Computed values

Formula  Space group  Method  Reflectance (450 nm) [%]  Reflectance (550 nm) [%]  Reflectance (633 nm) [%]  Reflectance (650 nm) [%]
Ca2LaPt2  P21/m  DFT (r2SCAN)  36  43  52  53
Ga4La3Ru2  C2/m  DFT (r2SCAN)  51  51  53  53
BeCSiTh2  P21/m  DFT (r2SCAN)  40  43  49  49
GaMn2N  C2/m  DFT (r2SCAN)  50  54  57  57
Cu3La2Si5  Ibam  DFT (r2SCAN)  55  57  58  58
AuPt2Sc5  Pbam  DFT (r2SCAN)  36  45  52  54
BP2Ru3Sc3  P-62m  DFT (r2SCAN)  49  54  56  57
Ge2Pt7Y  I4/mmm  DFT (r2SCAN)  57  54  56  56